Computed values

Compound	Space group	Case	Functional	Result
RhKGeS4	Imma	with the lattice vectors of AgRhGeS4	DFT (r2SCAN)	50th-percentile optical transition energy 4.608 eV
tetragonal TiBaO3	P4mm	+1.8% [100]/[001] shear strain	DFT-PBEsol	50th-percentile optical transition energy 6.319 eV; strain energy per atom 0.852 meV/atom; τ_shear 1.775 GPa
Kr	Fm-3m	-	rev-vdW-DF2	50th-percentile optical transition energy 12.37 eV; ΔE vs. HCP 0.02 meV/atom
AlLiSe2	Pmm2	-	DSH	50th-percentile optical transition energy 8.047 eV
Sn2Cd2S3Se	Pmm2	on the lattice of Pb2Cd2S3Se	DFT (r2SCAN)	50th-percentile optical transition energy 4.289 eV
monoclinic TaBiBa2O6	-	[001] axis strained by +1.5%, remaining dimensions unchanged	DFT (r2SCAN)	50th-percentile optical transition energy 6.928 eV; strain energy per atom 2.296 meV/atom; longitudinal stress in uniaxial tension (+) or compression (−) 3.469 GPa
ScCl3	Pmmn	with the lattice vectors of YCl3	rev-vdW-DF2	50th-percentile optical transition energy 6.353 eV
chalcopyrite MgSiAs2	-	+0.75% [100]/[001] shear strain	SCAN	50th-percentile optical transition energy 4.532 eV; strain energy per atom 0.196 meV/atom; τ_shear 0.359 GPa
SbOBr	P4/nmm	-	mTASK	50th-percentile optical transition energy 6.520 eV
YbFCl	P4/nmm	-	DFT (r2SCAN)	50th-percentile optical transition energy 11.39 eV
SrPbHf2O6	Imm2	-1.5% biaxial strain in the (100) plane	DFT (r2SCAN)	50th-percentile optical transition energy 7.681 eV; strain energy per atom 7.302 meV/atom; average in-plane stress (tensile positive) -5.615 GPa
MgAg2GeSe4	Fmm2	-	hybrid DFT (HSE06)	50th-percentile optical transition energy 6.010 eV; total energy with respect to the I-4-ordered phase 19.46 meV/atom
hexagonal LiO	P63/mmc	+1.5% strain applied along the [1-100] axis	DFT (r2SCAN)	50th-percentile optical transition energy 10.44 eV; strain energy per atom 0.450 meV/atom; longitudinal stress in uniaxial tension (+) or compression (−) 2.492 GPa
CuLaS2	P63/mmc	-	DFT (r2SCAN)	50th-percentile optical transition energy 5.859 eV
Sn2Sr3GeF18	R32	-	DFT (r2SCAN)	50th-percentile optical transition energy 14.75 eV
BTe	P-3m1	-	rev-vdW-DF2	50th-percentile optical transition energy 4.376 eV
BiCs4PO5	Cm	-	DFT (r2SCAN)	50th-percentile optical transition energy 7.489 eV
Mg2PbZnTe4	Pm	-	TM	50th-percentile optical transition energy 3.985 eV
GaAlLa2O6	R-3	-	DFT (r2SCAN)	50th-percentile optical transition energy 9.365 eV
SiS2	P-3m1	with the lattice vectors of SiSe2	r2SCAN+D3(BJ)	50th-percentile optical transition energy 6.435 eV
HfZrTiS3Se3	Cm	-	r2SCAN+D3(BJ)	50th-percentile optical transition energy 2.812 eV
Ta2AlLuO8	P2	-	DFT (r2SCAN)	50th-percentile optical transition energy 9.149 eV
Ge2SiN4	I-42d	+1% uniaxial strain along [001]	DFT (r2SCAN)	50th-percentile optical transition energy 9.329 eV; strain energy per atom 0.647 meV/atom; longitudinal stress in uniaxial tension (+) or compression (−) 2.075 GPa
Li6PO5I	F-43m	-	DFT-PBEsol	50th-percentile optical transition energy 8.795 eV